Simulation summary

We ran HSE on CsTlK2I4 (P2/m) and found that its average nearest-neighbor distance at the 6-coordinate Tl site is 3.652 Å. When Bi2TlO4F (C2/m) is calculated with r²SCAN, the average nearest-neighbor distance at the 6-coordinate Tl site is 2.304 Å.